PBEsol with spin–orbit coupling + Landauer transport run on carbon interstitial in an asymmetric Σ27 CSL boundary of fcc iridium, misorientation angle 35.4°, boundary planes (1 -4 1)/(-11 -4 5), site ranked 76 of 148 from the most stable by a learned potential, 1.06 solute atoms per nm² (remark: the same calculation in r2SCAN missed its lab check on pure metals' clean boundaries; the solute changed the boundary's structure) finished: ΔγGB (specific resistance change from the clean GB) = 0.062 fΩ m², specific resistance (resistance × area) = 0.710 fΩ m², ⟨R⟩ for electrons impinging from the (1 -4 1) grain = 58.0 %, ⟨R⟩ for electrons impinging from the (-11 -4 5) grain = 57.7 %, Landauer G/A = 0.8144 ×10¹⁵ S/m²